Within LDA, magnesium and hafnium co-doped GaN, hexagonal BN-like polymorph with planarity enforced, 8.33% and 8.33% of cation sites respectively (pinned to the wurtzite polymorph's (0001) surface mesh, biaxial in-plane strain of +2%, cation disorder from a single Ga40Mg4Hf4N48 SQS) (remark: not checked against measurements) is found to have a relative energy (wurtzite film = 0) of 338.1 meV per formula unit.
layered hexagonal (held flat) ZnO with Ca on 25% of the cation sites (clamped to the wurtzite phase's (0001) plane at -3% biaxial strain, one quasi-random Zn36Ca12O48 cell) was studied in HSE06 on r2SCAN+rVV10 geometries (remark: not checked against measurements), where its relative energy (wurtzite film = 0) equals 286.7 meV per formula unit.
magnesium and zirconium co-doped AlN, hexagonal BN-like polymorph with planarity enforced, 16.7% and 16.7% of cation sites respectively (pinned to the wurtzite polymorph's (0001) surface mesh, biaxial in-plane strain of -3%, cation disorder from a single Al32Mg8Zr8N48 SQS) was studied in r2SCAN+rVV10 (remark: not checked against measurements), where its relative energy (wurtzite film = 0) equals 476.1 meV per formula unit.
layered hexagonal (held flat) GaN with Zn on 16.7% of the cation sites and Si on 16.7% of the cation sites (clamped to the wurtzite phase's (0001) plane at 0% biaxial strain, one quasi-random Ga32Zn8Si8N48 cell) was studied in r²SCAN (remark: not checked against measurements), where its relative energy (wurtzite film = 0) equals 553.3 meV per formula unit.